First-principles data

Formula; Space group; System; lab value; Functional; Remark; Result
SrCaZn2Si2; P-3m1; -; -; optB88-vdW; -; D(E) averaged from about 0.2 eV below to about 0.2 eV above EF 0.207 states/eV per atom
Au2ZnGeS4; I-42m; -; -; HSE06; -; me* 0.11 mₑ
AlZn3; R-3m; -; -; PBEsol; -; average volume per atom 14.8 Å³ per atom
Sr2BeN2; I4/mmm; -; -; r²SCAN; -; "crystallographic density Dx 4.079 g/cm³; mean NN distance 1.955 Å; unit cell dimension a 3.822 Å; c 11.83 Å; mean bond length between the Sr site and its 5 nearest neighbours 2.688 Å"
Na2Be2SbAs; P-6m2; (1,1) superlattice; -; LDA; -; ΔEf -0.25 eV per atom
NaAgTe; Cmme; -; -; MACE-MPA-0 (machine-learned potential); doubtful: it relaxed to a cell whose proportions differ from the given one's by over 8%; lowest zone-center optical phonon frequency (negative if imaginary) 34.34 1/cm
CsKBi2O4; C2; -; -; PBEsol; -; "lowest zone-center optical phonon frequency (negative if imaginary) 38.45 1/cm; mean high-frequency relative permittivity 4.043; long-wavelength index of refraction (isotropic average) 2.011"
ScF3; Pm-3m; -; refractive index = 1.401 (at 589 nm, only one index listed); PBEsol; -; "lowest zone-center optical phonon frequency (negative if imaginary) 129.4 1/cm; mean high-frequency relative permittivity 2.243; long-wavelength index of refraction (isotropic average) 1.498; birefringence Δn (ne − no) 0.000"